Q: What does r2SCAN+rVV10 give for BaPdScTe3 [P21/m]?
A: The density of electronic states at ε_F is 0.31 per eV per atom.

Task: estimate the HSE06 result for C13H28N2O13 [P1].
Answer: computed band gap E_g 6.97 eV

Q: What does r2SCAN+rVV10 give for BaAgPuS3 [Cmcm]?
A: The magnitude of m_s(Pu) with SOC is 4.58 Bohr magnetons and the spin contribution to the total magnetic moment with SOC is 4.86 μB per formula unit.

Task: estimate the r2SCAN shifted to the HSE06 gap result for SrZn(CN2)2 [Cmcm].
Answer: a-axis refractive index at 589 nm 1.68, b-axis refractive index at 589 nm 2.29 and refractive index n in the crystallographic c direction at λ = 589 nm 1.65